Simulation summary

* MnPo2O6 in P21/c: r²SCAN+U electron density of states mass 0.71 m_e, effective density of conduction states at 300 K 1.5e+19 per cm³, distance to the next conduction band of its spin 0.51 eV, distance to the conduction bottom of the other spin 0.24 eV, hole mass 2.7 m_e, hole density of states mass 2.8 m_e
* CeNpS3 in Pnma: r²SCAN mean Bader charge (Ce) 1.87 e, mean Bader charge (Np) 1.89 e, mean Bader charge (S) -1.25 e
* TiMnFeSi in F-43m: r²SCAN interband ε2 (3 eV) 25, interband ε2 (5 eV) 12
* Hf2NiRuSb2 in I-42d: r²SCAN electrons per atom (filled shells, Hf 5d) 3.0, band centre from the valence band top (filled shells, Hf 5d) -2.42 eV, electrons per atom (filled shells, Ni 3d) 8.9, band centre from the valence band top (filled shells, Ni 3d) -2.43 eV, electrons per atom (filled shells, Ru 4d) 7.6, band centre from the valence band top (filled shells, Ru 4d) -2.20 eV